InGaZnO4 in the amorphous phase, Ga atom (neighbours O at 1.87, 1.88, 2.02, 2.03 and 2.09 Å; nearest metal In at 3.03 Å; 2.71 Å from the defect) at interstitial H (charge +1; as a hydroxyl; nearest metals In at 2.5 Å, In at 2.7 Å, In at 2.7 Å, Ga at 2.7 Å and Ga at 2.8 Å) | r2SCAN (remark: not checked against measurements; a learned potential made the glass; without the cell's charged background, about 0.2 eV higher per unit of positive charge; with the core hole its sign may differ) | initial-state Ga 1s binding-energy shift (relative to its element's mean in the defect-free film): 0.49 eV | initial-state Ga 1s binding-energy shift (relative to the same atom without the defect): 0.39 eV
gas-phase dissociation FeCp(SiH3)(CO)2⁻ → FeCp(CO)2 + SiH3⁻ | ωB97M-V//ωB97X-D3(BJ) (remark: not checked against measurements; the double hybrid and the other functionals disagree) | dissociation energy at 0 K: 1.55 eV
aqueous Hf(OH)3-OHf(OH)3 + HF reaction (Hf–O cleavage, HfO2 cluster model), plus 3 explicit H2O, etchant conc. 1 M, route beginning with attachment of the incoming group to the metal | ωB97M-V/C-PCM//B3LYP-D4 (remark: this method missed its lab check; the metal has fewer neighbors than in many solids, so may react far more easily than its film; the metal may hold too few waters; ωB97M-V's barriers on metals are below measured ones; forms with a further bridge, which can be much lower, were left out) | Gibbs energy barrier at 25 °C (largest rise from the reactants or any minimum reached first): 69.4 kJ/mol | log10 of the Eyring rate per bond in s⁻¹ (25 °C, 1 mol/L of etchant): 0.6
O vacancy near the interface of SiO2 on relaxed Si0.25Ge0.75(001), 0.1 Å into the Si0.25Ge0.75 from interface 1, total charge 0, reaction: Si-Si + H2 → Si-H + H-Si | r²SCAN + harmonic transition-state theory (remark: one path at one site in one model; the reactants have a lower arrangement; only H's modes are counted; no tunnelling; not checked against measurements) | kinetic isotope effect on the forward rate, hydrogen over deuterium (at 125 °C): 2.9 | kinetic isotope effect on the forward rate, hydrogen over deuterium (at 400 °C): 2.3
the gas-phase reaction Hf(SiCl3)Cl3 → HfCl3 + SiCl3 | CCSD(T)//PBE0-D3(BJ) (remark: not checked against measurements) | bond dissociation enthalpy at 298 K: 266.0 kJ/mol
gas-phase ion-pair formation e⁻ + NbEtF4 → NbEtF3⁺ + F⁻ + e⁻ | PBE0-D3(BJ)//ωB97X-D3(BJ) (remark: not checked against measurements) | thermochemical threshold energy at 0 K: 9.30 eV
the gas-phase dissociative electron attachment e⁻ + SiH3(NC4H8) → SiH3⁻ + NC4H8, ligand: pyrrolidino | PBE0-D3(BJ)//ωB97X-D3(BJ) (remark: not checked against measurements) | thermochemical threshold energy at 0 K: 2.24 eV
CH3C(O)2CHC(CH3)O* on Mo(110) | r²SCAN+rVV10//rev-vdW-DF2 (remark: the same calculation in rev-vdW-DF2 missed its lab check) | formation energy (against CH4(g), H2O(g) and H2(g)): 2.00 eV
ring-closed CH(SiI)CHCHCHCH adsorbed on the silicon-terminated (10-12) face of NbSi2 | rev-vdW-DF2 (remark: this method missed its lab check) | formation energy (against HI(g), SiH4(g), CH4(g) and H2(g)): 3.61 eV
amorphous In-Ga-Zn-O (In:Ga:Zn = 4:2:3), Ga atom (bonded to 4 O; 3.64 Å from the defect) at an O vacancy holding one H (charge +1; as H on metal; the missing O was bonded to 2 In and 1 Ga; nearest metals Ga at 1.7 Å, In at 2.2 Å, In at 2.3 Å, Zn at 2.7 Å and Zn at 3.5 Å) | r2SCAN (remark: not checked against measurements; a learned potential made the glass; without the cell's charged background, about 0.2 eV higher per unit of positive charge; with the core hole its sign may differ) | initial-state Ga 1s binding-energy shift (relative to its element's mean in the defect-free film): 0.20 eV | initial-state Ga 1s binding-energy shift (relative to the same atom without the defect): 0.00 eV
short-circuited thin-film capacitor of (001)-oriented P4mm PbTiO3 contacted by the RuO2 planes of two SrRuO3(001) electrodes, 21 cation planes with PbO outermost, SrRuO3 (Pm-3m perovskite) strained to the film's in-plane cell, sharp-interface monodomain model | PBEsol on r²SCAN+rVV10 geometries (remark: the same calculation in HSE06 missed its lab check; carriers spilled into the film in r2SCAN+rVV10, so barriers and fields reflect a pinned band edge, not the interface) | electron barrier (interface that the polarization points away from): 1.05 eV | electron barrier (interface that the polarization points toward): -0.17 eV | hole barrier (interface that the polarization points away from): 0.60 eV | hole barrier (interface that the polarization points toward): 1.83 eV
cubic RuAl intermetallic in Pm-3m, self-supporting film (orientation (111), thickness 0.78 nm), 9-atomic-layer slab, Al termination on both surfaces, ordered H overlayer adsorbed on the upper one at a coverage of 6.5 atoms/nm² | r2SCAN (remark: not checked against measurements) | adsorption energy per H atom (against ½ H2, negative if bound, without zero-point energy): -0.93 eV